## In4P2AsSb in No. 115, germanium substituting for antimony (Ge_Sb), 1/4 substitution
HSE06 hybrid DFT results
remark: doubtful
net μ_spin per cell: 1 Bohr magnetons

## NiGaF6(10-10) surface in No. 148, 7.1 Å thick layer
HSE06 hybrid DFT results
calculated bandgap energy: 2.69 eV